| Formula | Space group | Functional | Result |
|---|---|---|---|
| BaAc3Au4 | Pm, monoclinic | r2SCAN+rVV10, from the Fermi surface | mean plasma energy ħω_p 3.00 eV |
| Li3Al2 | R-3m, rhombohedral | r2SCAN+rVV10, from the Fermi surface | mean plasma energy ħω_p 5.35 eV |
| BiNbS2 | R3m | r2SCAN, from the Fermi surface | mean plasma energy ħω_p 5.03 eV |
| Ru2VGa | Cmcm, orthorhombic | r2SCAN, from the Fermi surface | mean plasma energy ħω_p 1.11 eV |
| Zr3Ga2 | P4/mbm, tetragonal | r2SCAN, from the Fermi surface | mean plasma energy ħω_p 2.34 eV |
| Sr2ZnGeN | P21/m, monoclinic | r2SCAN+rVV10, from the Fermi surface | mean plasma energy ħω_p 2.44 eV |
| KMo6S8 | R-3, rhombohedral | r2SCAN, from the Fermi surface | mean plasma energy ħω_p 1.40 eV |
| NbNi2Si2 | I4/mmm, tetragonal | PBE, from the Fermi surface | mean plasma energy ħω_p 3.55 eV |
| Ni11P4 | P1 | r2SCAN, from the Fermi surface | mean plasma energy ħω_p 2.65 eV |
| YRuSi | Pnma | r2SCAN, from the Fermi surface | mean plasma energy ħω_p 2.97 eV |
| Sr2Ni5Ge3 | R-3m, rhombohedral | a sum over the Fermi surface (r2SCAN on LDA's structure, without spin-orbit coupling) | mean plasma energy ħω_p 4.98 eV; max. eigenvalue of the ωp tensor 6.09 eV; square root of the Fermi-surface average of v_F² 5.72 10⁵ m/s; resistivity–MFP product 12.3 10⁻¹⁶ Ω m²; ρλ along the best axis 8.3 10⁻¹⁶ Ω m²; majority-minus-minority spin polarisation of the current 0.0 % |
| Pr2Pt8B | P-6m2, hexagonal | r2SCAN+rVV10, from the Fermi surface | mean plasma energy ħω_p 3.41 eV |
| NbCrGe | P-62m, hexagonal | PBE, from the Fermi surface | mean plasma energy ħω_p 1.76 eV |
| LuRhC2 | Amm2, orthorhombic | r2SCAN+rVV10, from the Fermi surface | mean plasma energy ħω_p 2.94 eV |
| Nb2Pd | P-3m1, trigonal | r2SCAN, from the Fermi surface | mean plasma energy ħω_p 6.37 eV |
| Bi7Ni2I4 | C2/m, monoclinic | r2SCAN+rVV10, from the Fermi surface | mean plasma energy ħω_p 2.23 eV |
| Sn2TaS2 | R-3m, rhombohedral | r2SCAN, from the Fermi surface | mean plasma energy ħω_p 5.31 eV |
| ScTa3C4 | Pm-3m, cubic | PBEsol, from the Fermi surface | mean plasma energy ħω_p 6.21 eV |
| BaCu3Te3 | P63/m, hexagonal | r2SCAN, from the Fermi surface | mean plasma energy ħω_p 2.13 eV |
| Ca3Zn2Ga2 | C2/m, monoclinic | r2SCAN+rVV10, from the Fermi surface | mean plasma energy ħω_p 2.67 eV |
| LaNiC2 | Amm2, orthorhombic | r2SCAN+rVV10, from the Fermi surface | mean plasma energy ħω_p 3.16 eV |
| La3Si2I2 | Immm, orthorhombic | r2SCAN+rVV10, from the Fermi surface | mean plasma energy ħω_p 2.18 eV |
| D022 HfAl3 | I4/mmm | r2SCAN+rVV10, from the Fermi surface | mean plasma energy ħω_p 5.05 eV |
| K2LuZn3Ge3 | P3m1, trigonal | r2SCAN, from the Fermi surface | mean plasma energy ħω_p 3.05 eV |
| Zr2Ni2Sn | P4/mbm, tetragonal | r2SCAN, from the Fermi surface | mean plasma energy ħω_p 3.67 eV |
| TaFe2 | I4/mmm | r2SCAN, from the Fermi surface | mean plasma energy ħω_p 4.83 eV |
| TiIrGa | Pnma | PBE, from the Fermi surface | mean plasma energy ħω_p 2.89 eV |
| Ti2Mn3NiC | P4/mmm, tetragonal | r2SCAN, from the Fermi surface | mean plasma energy ħω_p 3.28 eV |
| Ta2MoBC2 | Cmcm, orthorhombic | PBEsol, from the Fermi surface | mean plasma energy ħω_p 4.91 eV |
| ScMo2Zn5C2 | R-3m, rhombohedral | r2SCAN+rVV10, from the Fermi surface | mean plasma energy ħω_p 5.20 eV |
| NiBi6Br | Cm, monoclinic | r2SCAN+rVV10, from the Fermi surface | mean plasma energy ħω_p 2.17 eV |
| Ta3WBC3 | Cmcm, orthorhombic | r2SCAN+rVV10, from the Fermi surface | mean plasma energy ħω_p 5.57 eV |